Compound & Case & Functional & Remark & Spin-up minus spin-down s-electron count in the atomic PAW sphere [electrons] & p-orbital spin population in the atom's PAW sphere [electrons] & d contribution to the atomic spin moment inside the PAW sphere [electrons] \\
\hline
amorphous InGaZnO4 & Ga atom (neighbours O at 1.85, 1.86 and 1.87 Å; nearest metal Zn at 2.87 Å; 3.91 Å from the defect) with the most spin in its sphere at an O vacancy (charge +1; the missing O was bonded to 2 Ga and 1 Zn; nearest metals Ga at 2.3 Å, Zn at 2.7 Å, Ga at 3.2 Å, Ga at 3.3 Å and Zn at 3.5 Å) & LAK on r²SCAN geometries & a learned potential made the glass; this form is never the stable one in HSE06 & 0.071 & 0.095 & 0.005 \\